First-principles data

evGW@r2SCAN run on GeO2 (I-4) finished: calculated electronic band gap = 7.80 eV; vs experimental value: GeO2 (rutile, P42/mnm): optical gap = 5.35 eV (direct-allowed transition)
optB88-vdW run on Ca2SrS3 (P-3m1) finished: calculated electronic band gap = 2.39 eV